Simulation summary

- Ba3CdF8 in Pm-3m: PBE (remark: doubtful) hole effective mass m_h* harmonically averaged over directions 3.334 m₀